DFT results

MnRbSb (P4/nmm), +1.5% biaxial strain parallel to (001) / PBEsol (remark: doubtful) / m$_e$* 1.49 m0
Sb2RuFeO6 (C2/m) / PBEsol / density of electronic states g(E) within roughly 0.2 eV on either side of the Fermi level 0.686 states/eV per atom / spin polarisation near the Fermi level -27.11 % / maximum site-projected spin moment 3.198 μ_B
Ga$_2$NAs (P3m1), -2.4% biaxial strain parallel to (0001) / r2SCAN / mean atomic volume 16.1 Å^3/atom
GePb$_3$ (P$\bar{4}$m2) / r2SCAN / computed band gap 0.00 eV
AlIn$_4$N$_5$ (R$\bar{3}$m) / SevenNet-l3i5 (machine-learned potential) / single-crystal elastic constant C44 81.52 GPa / Voigt-Reuss-Hill Poisson ratio ν$_{VRH}$ 0.300 / polycrystalline longitudinal sound velocity 6.198 km/s / isotropic aggregate V$_S$ 3.311 km/s / Debye temperature from elastic constants 479.3 K
Ni$_3$La$_4$O$_8$ (I4/mmm), -1% biaxial strain parallel to (001) / PBE / spin polarisation near the Fermi level -27.26 % / maximum site-projected spin moment 0.509 μ_B / total energy per atom referenced to zero strain 3.187 meV per atom / mean biaxial stress (tension positive) -3.507 GPa
Sc$_6$SSe$_4$Te$_4$, sheet / PBEsol (remark: doubtful: the gap is so narrow that the bands may be inverted) / hole effective mass (harmonic mean over directions) 0.231 m0
Ca5Ni2VO10 (I4/mmm) / PBE+U / mean atomic volume 12.4 Å^3/atom
Pt$_5$Ba (P6/mmm), -1.5% biaxial strain parallel to (0001) / r2SCAN / mean atomic volume 19.1 Å^3/atom
CuCaS$_2$ (P4/mmm) / r2SCAN / bulk modulus K 68 GPa
VSe$_2$, sheet / CHGNet 0.3.0 (machine-learned potential) / average in-plane Young's modulus Y$_{2D}$ 21.47 N/m
Zr2N2ClBr (Pmm2), +0.8% biaxial strain in the (001) plane / PBE+D3(BJ) / lowest ω$_{opt}$(Γ) (< 0 if imaginary) 56.81 cm-1 / average ε$_∞$ 5.670